Calculated properties

| crystal | symmetry | system | theory | remark | result |
|---|---|---|---|---|---|
| Mo2N | I41/amd, no. 141 | freestanding 0.85-nm-thick (100)-oriented thin film, 4 atomic layers thick, [010] transport direction, T = 300 K | PBEsol + non-self-consistent spin-orbit coupling on rescaled r²SCAN geometries | not checked against measurements | G_ball/W 5.95 G₀/nm; ballistic electrical conductance divided by cross-section area 0.546 ×10¹⁵ S/m²; ballistic conductance per unit area relative to bulk 0.580; fraction of bulk conductivity at the same constant scattering time 0.529 |
| α-cristobalite SiO2(101) with 4.9 ≡Si-OH per nm² (one OH per surface Si bearing it) | - | etch step (*NH)2(*O)SiF + HF(g) + NH3(g) → (*NH)(*O)SiF2···*NH2 + NH3(g) (HF adding across the Si-N back bond, with NH3 as the proton's relay; NH in place of two of the site's O neighbours), simulation cell with a 1.63 nm² cross-section parallel to the surface | rev-vdW-DF2//r²SCAN+rVV10 | r2SCAN+rVV10 missed its lab check on barriers; a higher saddle may lie on the way; the saddle covers only a later part of the step | energy barrier from the adsorbed state 0.65 eV; transition-state energy relative to the separated reactants -0.81 eV; overall activation barrier including product desorption (maximum energy increase from any state to a subsequent one) 1.05 eV |
| wurtzite AlN | P63mc | Ir on Al's site, charge 0, spin 1, about C3v symmetry, nucleus: Al with 4 N at 1.88 to 1.91 Å, 3.21 Å from the atom with the most spin, mean of 3 alike | DD-PBE0 on HSE06 geometries | the isotropic part lacks core polarization | ²⁷Al isotropic hyperfine coupling constant 5.77 MHz; axial part b of the aluminum-27 hyperfine interaction (A∥ = A_iso + 2b) 0.57 MHz |
| ZrSi2 | Cmcm, no. 63 | Ir incorporated on the Zr sublattice | r²SCAN | - | q_Bader(Ir) -1.97 e; local magnetic moment on Ir 0 μB; Ω_rel -2.1 Å3; d_min(Ir-Si) 2.36 Å |
| the gas-phase dissociative electron attachment e⁻ + AlMe3(PMe3) → AlMe2(PMe3) + CH3⁻ | - | - | CCSD(T)//ωB97X-D3(BJ) | not checked against measurements | thermochemical threshold E_th(0 K) 3.50 eV |
| H_i in a-In-Sn-Zn-O (In:Sn:Zn = 1:1:1) | - | - | HISS | a learned potential made the glass; not checked against measurements; in r2SCAN it would probably ionise first at some sites; a larger cell would probably lower r2SCAN's barrier at some sites | std. dev. of the lowest single-hop energy barrier over sites, H migration among metal sites, charge state -1 0.59 eV |
| amorphous In-Zn oxide (In:Zn = 1:2) | - | O atom (bonded to 3 In and 1 Zn at 2.07 to 2.31 Å), defect-free, quenched sample 5 | r²SCAN | such values missed their lab check; a learned potential made the glass | C_Q (e²qQ/h) of ¹⁷O -2.46 MHz; electric-field-gradient (EFG) asymmetry η 0.61 |
| Fe(C10H12N2O8)(OH)²⁻ (aq) | - | distorted pentagonal bipyramidal, sextet, ligand bound by 2 amine N and 4 carboxyl O; ligand, in any protonation state: ethylenediaminetetraacetate | ωB97M-V/SMD//B3LYP-D4 with no outer waters | - | E_HOMO -9.211 eV; LUMO energy (may be a diffuse state) -0.283 eV; ΔG_solv (implicit solvent) -782.1 kJ mol⁻¹; μ (center-of-mass origin) 20.73 D |
| solid Lu(C9H15O2)3(phen) (C9H15O2 has SMILES CC(C)C(=O)C=C([O-])C(C)C) | - | hypothetical molecular crystal isostructural with its dysprosium counterpart, space group P21/c, 4 formula units per primitive cell | r²SCAN+rVV10//rev-vdW-DF2 | the same calculation in rev-vdW-DF2 missed its lab check on differences between like compounds | vibrationless sublimation energy Δ_subE at 0 K 206.3 kJ mol⁻¹; enthalpy of sublimation at 298 K, estimated as the static sublimation energy minus 2RT 201.4 kJ mol⁻¹ |
| Ru30Al45N25 with an amorphous structure | - | from a melt-quench simulation | r²SCAN on PBEsol geometries | its elements have begun to separate, so it may depend on the cell's size; not fully relaxed; a learned potential made the glass | density of states at the Fermi energy N(E_F) 0.38 states/(eV atom) |
| gaseous AlH2(NHtBu) | - | name: (tert-butylamido)dihydridoaluminium | binary-encounter-Bethe (BEB) theory on G0W0 levels//ωB97X-D3(BJ) | not checked against measurements | σ_ion (total, electron impact, 10 eV) 0.118 Å²; σ_ion (total, electron impact, 12 eV) 0.601 Å²; σ_ion (total, electron impact, 15 eV) 2.57 Å²; σ_ion (total, electron impact, 20 eV) 6.90 Å²; σ_ion (total, electron impact, 30 eV) 12.8 Å²; σ_ion (total, electron impact, 50 eV) 17.4 Å² |
| SiH3SiH2 adsorbed on Mo(321) precovered with 5.4 Si per nm² | - | 1.11 nm² cell | rev-vdW-DF2 | a bond is so stretched that an adsorbate may be little more than its pieces | sum of net atomic Bader charges over the adsorbate -0.56 e; Δφ on adsorption 0.01 eV; highest adsorbate normal-mode frequency (harmonic approximation) 2118 cm⁻¹ |
| TiSi2 | Cmcm, no. 63 | vacancy-mediated migration of Sc, substituting for Ti, with an Ti vacancy partner, cell setting a < c < b | PBEsol on r²SCAN geometries | the same calculation in r2SCAN missed its lab check; an upper bound | Q at fixed vacancy concentration 5.02 eV |
| otherwise clean Si(001)-2×1 | - | reaction Ga(CH3)2* → GaCH3* + CH3* (decomposition of an adsorbed fragment; the group's CH3 moves to a surface Si atom that is three or more bonds from its site, and its Ga atom bonds to a surface Si atom that is two bonds from its site) at the two atoms of one dimer (Si-Ga(CH3)2 and Si-CH3), 2.36 nm² cell | r²SCAN+rVV10 | this method missed its lab check on barriers; a state with two lone dangling bonds may have a lower, spin-polarized form; the reference surface relaxed to a lower form | reaction barrier 0.19 eV; ΔE‡_rev 1.39 eV |
| Al3Sc | Pm-3m, no. 221 | L12, (001)[100] shear, remaining stress components relaxed to zero | r²SCAN | this method missed its lab check; in r2SCAN an instability sets in before the peak; the crystal gives way abruptly | theoretical shear strength at the first true-stress peak 11.5 GPa |
| amorphous oxide of In and Zn in the atomic ratio 5:1 | - | O atom (of a hydroxyl; neighbours Zn at 1.97 Å (which has 3 O), In at 2.13 Å (6 O), In at 2.36 Å (6 O); H at 1.048 Å; 1.05 Å from the defect) at interstitial H (charge -1; as a hydroxyl; nearest metals Zn at 2.4 Å, In at 2.6 Å, In at 2.6 Å, In at 2.7 Å and In at 2.9 Å) | r²SCAN ΔSCF | a learned potential made the glass; metals trap two of the electrons, and in HSE06 such forms are almost never as stable as charge +1; includes a lasting rearrangement of the glass; without the cell's charged background, about 0.2 eV higher per unit of positive charge | O 1s binding energy relative to the average for oxygen in the defect-free film 0.42 eV |
| RuTi | Pm-3m, no. 221 | vacancy-mediated migration of Be, occupying the Ru lattice site, associated with a missing Ru atom | optB86b-vdW on r²SCAN geometries | the same calculation in r2SCAN missed its lab check; a structure wasn't relaxed in its final electronic state; an upper bound | Q at fixed vacancy concentration 3.76 eV |
| 4H-SiC | P63mc, no. 186 | As incorporated on the Si sublattice complexed with a Si vacancy defect, hexagonal and quasi-cubic Si sites, net spin 3 μB at charge 0 and 2 μB at charge -1, metastable configuration at charge -1 | HSE | the same atoms are lower as another defect; the spin is unsure; such values missed their lab check | Franck–Condon relaxation energy in charge state 0 after a vertical transition from charge state -1 0.32 eV; S (q = 0, from the q = -1 geometry) 5.0; effective vibrational energy ħΩ of the charge 0 state along the 0/-1 configuration coordinate 53 meV; Franck–Condon relaxation energy in charge state -1 after a vertical transition from charge state 0 0.27 eV; S (q = -1, from the q = 0 geometry) 4.3; effective vibrational energy ħΩ of the charge -1 state along the 0/-1 configuration coordinate 52 meV |
| aqueous Si(OH)2F-OSi(OH)3 + H3PO4 reaction (Si–O cleavage, SiO2 cluster model) | - | 3 additional explicit water molecules, 1 M etchant, associative mechanism | ωB97M-V/SMD//B3LYP-D4 | this method missed its lab check | relative Gibbs energy of the pre-reactive complex (25 °C, separated reactants as zero) 5.0 kJ mol⁻¹; ΔG(INT1, adduct) at 25 °C relative to separated reactants 20.6 kJ mol⁻¹ |
| cubic Y2O3 | - | Hf incorporated on the Y sublattice complexed with an O vacancy defect, Y site (6 × O, 2.25–2.33 Å), q = +1 | r²SCAN | such values missed their lab check | initial-state O 1s core-level binding-energy shift relative to the perfect crystal, averaged over 2 atoms 2.2 Å from the defect center 0.60 eV; initial-state O 1s core-level binding energy shift relative to the pristine crystal for an atom 2.5 Å from the defect center 0.65 eV; initial-state O 1s core-level binding energy shift relative to the pristine crystal for an atom 2.7 Å from the defect center 0.64 eV; initial-state O 1s core-level binding energy shift relative to the pristine crystal for an atom 3.1 Å from the defect center 0.68 eV; initial-state O 1s core-level binding energy shift relative to the pristine crystal for an atom 3.3 Å from the defect center 0.30 eV; initial-state O 1s core-level binding-energy shift relative to the perfect crystal (single atom 3.6 Å from the defect center, lower value of the 2 inequivalent sites at that distance) 0.23 eV |
| amorphous InGaZnO4 (cooled at 3 K/ps) | - | O atom (bonded to 1 In, 1 Ga and 2 Zn; to 1 In and 3 Zn without the defect; 2.91 Å from the defect) at an O vacancy with one H 2.1 Å away (charge -1; as H on metal; the missing O was bonded to 2 In, 1 Ga and 1 Zn; the metals nearest to the vacant site are In at 1.3 Å, In at 2.1 Å, Ga at 2.3 Å, Zn at 2.7 Å and Ga at 3.4 Å) | r²SCAN | not checked against measurements; a learned potential made the glass; metals trap two of the electrons, and in HSE06 such forms are almost never as stable as charge +1; without the cell's charged background, about 0.2 eV higher per unit of positive charge; with the core hole its sign may differ | initial-state O 1s core-level binding energy shift relative to the O average in the defect-free film -0.16 eV; initial-state O 1s core-level shift (CLS) from the same atom's binding energy in the pristine structure 0.04 eV |
| hydroxylated monoclinic HfO2(-111), with 2.3 terminal OH and 2.3 bridging OH per nm², after adding 6.1 HF per nm² | - | one impact of a neutral 25 eV Ar atom, incident along the normal, aimed at a point 0.1 Å from the highest Hf atom, on a line that passes 1.56 Å from H 0.9 Å above the top and 1.62 Å from H 0.8 Å above the top, slab at 0 K, depths below the host's highest atom, negative above it | r²SCAN molecular dynamics | the total energy wasn't well conserved; one trajectory, not a mean | change in potential energy ΔU at t = 403.7 fs 11.56 eV |
| yttrium and phosphorus co-doped HfO2, antipolar orthorhombic phase (Pbca), at 3.12% and 3.12% of cation sites, respectively | - | relaxed lattice parameters and positions (zero stress), one Hf30YPO64 SQS, no configurational averaging | r²SCAN+rVV10 | - | volume per cation 33.22 Å3 |
| one Br atom on free-standing graphene with a divacancy rebuilt as three pentagons and three heptagons | - | - | HSE06-D3(BJ) on r²SCAN+rVV10 geometries | barely checked against measurements | binding energy E_b at the lowest-energy site (with respect to the isolated atom, positive for binding) 1.36 eV; E_ads(½ Br2) at the deepest site -0.20 eV; energy relative to an adatom on the pristine sheet, at its deepest site -0.77 eV |